Simulation summary

With HSE, we obtain for an N vacancy plus O close to the interface between Al2SiO5 and the (0001) face of GaN (1.5 Å into the GaN from interface 1, the Ga face, (0001), of GaN against Al2SiO5) (remark: one site in one model; one charge is only metastable; this method missed its lab check) a Fermi level position above the GaN VBM where the stable charge state changes between +1 and 0 of 3.70 eV, a Fermi level position above the GaN VBM where the stable charge state changes between +1 and -1 of 3.58 eV and a Fermi level position above the GaN VBM where the stable charge state changes between 0 and -1 of 3.47 eV. Calculations on F substituting for N near the interface of Al2O3 on GaN(0001) (0.4 Å into the GaN from interface 1, the Ga face, (0001), of GaN against Al2O3) with HISS (remark: one site in one model; one charge is only metastable; includes a wider rearrangement of the stack; the same calculation in HSE06 missed its lab check) yield a Fermi level position above the GaN VBM where the stable charge state changes between 0 and -1 of 4.38 eV.